Simulation summary

- gas-phase dissociative electron attachment e⁻ + ZrCl4(thf) → ZrCl3(thf)⁻ + Cl, thf: tetrahydrofuran: ωB97M-V//ωB97X-D3(BJ) (remark: not checked against measurements; a ground state's spin is unsure; spin-contaminated) thermochemical onset at 0 K 4.02 eV
- gas-phase dissociative ionization e⁻ + CH3C≡CH → CH2C≡CH + H⁺ + 2 e⁻, parent molecule: propyne: PBE0-D3(BJ)//ωB97X-D3(BJ) thermochemical onset at 0 K 17.30 eV